PBE run on orthorhombic ordered Hf0.25Zr0.75S2 (Pmmm) finished: density = 4.817 g cm⁻³, average nearest-neighbor distance = 2.701 Å, a-axis lattice constant = 4.426 Å, lattice parameter b = 6.245 Å, lattice constant c = 8.837 Å, average S-site bond length (4 nearest neighbors) = 2.707 Å
PBE0@PBE run on rhombohedral thallium arsenic selenide (R3m) finished: theoretical lowest direct band-gap energy E_dir = 1.903 eV; vs measured: band gap 1.3 eV
r2SCAN run on orthorhombic copper germanium selenide (Imm2) finished: near-Fermi-level density of states (DOS, window half-width ≈ 0.4 eV) = 0.161 states/eV per atom
r2SCAN run on FeNi5 (P-3m1) finished: magnetization M = 1.07 μ_B/atom
rev-vdW-DF2 run on CdSiS2 (P-6m2) finished: volume per atom = 22.1 A^3/atom
r2SCAN run on Hf2TiO6 (P-3m1) finished: directionally averaged hole effective mass (harmonic mean) = 0.708 m_e
MACE-MPA-0+D3(BJ) (machine-learned potential) run on Y2TaNbO8 (P2), at 4 GPa finished: volume per atom = 12.1 A^3/atom
PBEsol run on monoclinic zinc tungsten oxide, +4.5% shear strain between [100] and [010] finished: average nearest-neighbor distance = 1.874 Å, shortest center-to-vertex distance in the Zn coordination polyhedron = 2.010 Å, largest Zn–ligand distance in the first coordination shell = 2.283 Å
GFN1-xTB (tight binding) run on tetragonal ordered Sn0.25Ge0.75 (P-4m2), +2% biaxial strain in the (100) plane, other dimensions held (remark: without LO-TO splitting) finished: highest Γ-point phonon frequency = 216 cm^-1
PBEsol run on baddeleyite-type hafnium dioxide (remark: doubtful: it includes the strain energy of another functional's geometry) finished: relative energy (fluorite-type polymorph taken as zero) = -60.15 meV/atom
PBEsol run on NbGa3 (I4/mmm), at 5 GPa finished: near-Fermi-level density of states (DOS, window half-width ≈ 0.2 eV) = 0.153 states/eV per atom, average Fermi velocity = 3.673 10⁵ m/s
revPBE run on Cu3Se2 (Cmm2), -3.6% biaxial strain in the (001) plane finished: near-Fermi-level density of states (DOS, window half-width ≈ 0.2 eV) = 0.763 states/eV per atom